Calculated properties

Crystal, Space group, System, Method, Remark, Surface energy γ [J/m^2]
Pb6Se5Te, C2/m, "(010) surface, 19.6 Å film", GAM, doubtful: it includes the strain energy of another functional's geometry, 0.24